DFT results

We ran r2SCAN meta-GGA on SrCu$_3$As$_2$ (C2/m) and found that its colour parameter L* is 72, its color coordinate a* is -2, its CIE b* is 2 and its CIELAB chroma C* is 3.
When NiCu4Zn5 (P4/mmm) is calculated with r2SCAN meta-GGA, the colour parameter L* is 88, the color coordinate a* is 1, the CIE b* is 31 and the CIELAB chroma C* is 31.
We ran r2SCAN meta-GGA on Mg$_2$Ag$_6$Sn (C2/m) and found that its colour parameter L* is 88, its color coordinate a* is -1, its CIE b* is 2 and its CIELAB chroma C* is 2.
We ran r2SCAN meta-GGA on Ca$_2$AgNiN$_2$ (Pmmm) and found that its colour parameter L* is 59, its color coordinate a* is 3, its CIE b* is -2 and its CIELAB chroma C* is 4.
We ran r2SCAN meta-GGA on La5YCu6 (Immm) and found that its colour parameter L* is 75, its color coordinate a* is 1, its CIE b* is -4 and its CIELAB chroma C* is 4.
When Y$_2$IrAs (Amm2) is calculated with r2SCAN meta-GGA, the colour parameter L* is 75, the color coordinate a* is -5, the CIE b* is -1 and the CIELAB chroma C* is 5.
We ran r2SCAN meta-GGA on CaPtP (I41md) and found that its colour parameter L* is 72, its color coordinate a* is 3, its CIE b* is 7 and its CIELAB chroma C* is 8.
We ran r2SCAN meta-GGA on Y3Mg3PdSi2 (P-62m) and found that its colour parameter L* is 75, its color coordinate a* is 2, its CIE b* is -3 and its CIELAB chroma C* is 4.
We ran r2SCAN meta-GGA on Ti$_3$Fe$_2$Cu (P4/mmm) and found that its colour parameter L* is 75, its color coordinate a* is 2, its CIE b* is 1 and its CIELAB chroma C* is 2.
When Ni2Zn3Sn2 (P63/mmc) is calculated with r2SCAN meta-GGA, the colour parameter L* is 80, the color coordinate a* is -2, the CIE b* is 6 and the CIELAB chroma C* is 6.
We ran r2SCAN meta-GGA on Zr$_3$PtAl$_3$Ge$_2$ (P-62m) and found that its colour parameter L* is 77, its color coordinate a* is 4, its CIE b* is 6 and its CIELAB chroma C* is 7.
When La$_2$Pd$_3$InAl$_4$ (P-4m2) is calculated with r2SCAN meta-GGA, the colour parameter L* is 79, the color coordinate a* is -3, the CIE b* is 5 and the CIELAB chroma C* is 6.
We ran r2SCAN meta-GGA on YNiAl$_4$Ge$_2$ (R-3m) and found that its colour parameter L* is 77, its color coordinate a* is -3, its CIE b* is 2 and its CIELAB chroma C* is 4.
We ran r2SCAN meta-GGA on Co2Pd2Pt (Immm) and found that its colour parameter L* is 85, its color coordinate a* is 0.00, its CIE b* is 2 and its CIELAB chroma C* is 2.
When La2Au4SnGe3 (P-4m2) is calculated with r2SCAN meta-GGA, the colour parameter L* is 78, the color coordinate a* is 0.00, the CIE b* is 2 and the CIELAB chroma C* is 2.
When LaRh$_2$GaSi (I4mm) is calculated with r2SCAN meta-GGA, the colour parameter L* is 73, the color coordinate a* is 5, the CIE b* is -4 and the CIELAB chroma C* is 6.
When Sc$_2$Pd$_2$In (Immm) is calculated with r2SCAN meta-GGA, the colour parameter L* is 73, the color coordinate a* is 3, the CIE b* is 4 and the CIELAB chroma C* is 5.
We ran r2SCAN meta-GGA on YMg$_2$Au$_4$Ga (R-3m) and found that its colour parameter L* is 85, its color coordinate a* is 0.00, its CIE b* is -2 and its CIELAB chroma C* is 2.
We ran r2SCAN meta-GGA on TiCoRuGa (F-43m) and found that its colour parameter L* is 76, its color coordinate a* is 4, its CIE b* is -5 and its CIELAB chroma C* is 6.
When ScHfTe$_4$ (P2/m) is calculated with r²SCAN+rVV10, the colour parameter L* is 71, the color coordinate a* is -6, the CIE b* is 15 and the CIELAB chroma C* is 16.
We ran r2SCAN meta-GGA on Ti$_5$PdPt$_2$ (P-4m2) and found that its colour parameter L* is 78, its color coordinate a* is 4, its CIE b* is 2 and its CIELAB chroma C* is 5.
When Mg$_2$Rh$_5$SiP$_2$ (P4/mbm) is calculated with r2SCAN meta-GGA, the colour parameter L* is 76, the color coordinate a* is -1, the CIE b* is 3 and the CIELAB chroma C* is 3.
We ran r²SCAN+rVV10 on YAgTe$_2$ (Amm2) and found that its colour parameter L* is 66, its color coordinate a* is -5, its CIE b* is 4 and its CIELAB chroma C* is 6.
We ran r2SCAN meta-GGA on Ba$_2$Mg$_4$AuGe$_3$ (P-4m2) and found that its colour parameter L* is 67, its color coordinate a* is 5, its CIE b* is -10 and its CIELAB chroma C* is 11.